rVV10 gives ZrTeS4 (space group P2/m) (remark: doubtful) a directionally averaged hole effective mass (harmonic mean) of 0.215 m₀.
rev-vdW-DF2 predicts that a sheet of LiO2Cl (space group P42/ncm) (2 layers) has a directionally averaged hole effective mass (harmonic mean) of 3.138 m₀.